First-principles data

LDA predicts that BaSr3SeTe3 (No. 38) ((010) in-plane biaxial strain of +2%) has a calculated Eg (direct) of 1.672 eV.
revM11 predicts that Sn4S3Te (Cmmm) (remark: doubtful) has a calculated bandgap of 3.22 eV.
r2SCAN+D3(BJ) gives As8SeS5Te6 (No. 6) a calculated bandgap of 0.45 eV.
rev-vdW-DF2 predicts that GeAs2Te4 (No. 166) (+2% axial strain in the [11-20] direction) has a lattice parameter a of 4.135 Å, a lattice constant c of 39.22 Å, a ρ of 6.215 g/cm^3, an average nearest-neighbor distance ⟨dNN⟩ of 2.902 Å, a shortest As–neighbor distance in the first coordination shell of 2.855 Å and a maximum distance from As to its first-shell neighbors of 3.028 Å. Measurements on unstrained GeAs2Te4 (trigonal, R-3m) find a = 4.083, c = 40.38 Å and a density of 6.26 g/cm³ (X-ray density).
MS2 predicts that BaSrTi2O6 (No. 99) has an average electron effective mass of 0.61 m_0.
HISS gives Na2Cu2CaBi2 (No. 166) an atomic volume of 25.1 Å^3/atom.
PET-MAD-S 1.6 (machine-learned potential) gives Ga8PAs4Sb3 (No. 160) a lowest zone-centre optic mode frequency (negative when imaginary) of 28.39 cm-1.
HSE gives 2H-ScCuO2 (No. 194) (-0.75% axial strain in the [0001] direction) a calculated bandgap of 3.71 eV. Experimentally, unstrained ScCuO2 (phase not stated) has a band gap of 3.5 eV.
HSE gives CrAsSe (No. 29) (spin spiral, turn angle 90°) a largest local magnetic moment (spin contribution) of 3.135 Bohr magnetons.
GGA-PBEsol predicts that Fr3Rb2AgSbP (No. 160) has an average electron effective mass of 0.14 m_0.
MACE-MPA-0 (machine-learned potential) predicts that FeBiO4 (No. 88) (remark: doubtful: this method may have relaxed the cell to another structure than the given one) has an atomic volume of 11.8 Å^3/atom.
r²SCAN predicts that Sr2YInTe4 (P2/m) has an atomic volume of 35.5 Å^3/atom.
GGA-PBEsol predicts that Ba3NiO4 (No. 167) ([0001] axis strained by +2%, remaining dimensions unchanged) has a magnetic moment of 0.25 μ_B/atom.
r²SCAN gives Cs4Mg2Cd2Sb3As (No. 42) (at 0.5 gigapascals) a lattice parameter a of 9.657 Å, a b of 9.700 Å, a lattice constant c of 17.79 Å, a ρ of 4.964 g/cm^3, an average nearest-neighbor distance ⟨dNN⟩ of 3.144 Å and a shortest Sb–neighbor distance in the first coordination shell of 2.926 Å.
EAM (force field) predicts that Co3AgCu4 (Cm) has an atomic volume of 12.4 Å^3/atom.
PET-OMAD-S (machine-learned potential) predicts that Zn4Hg3Se3Te4 (R3m) has a bulk modulus K of 48 GPa.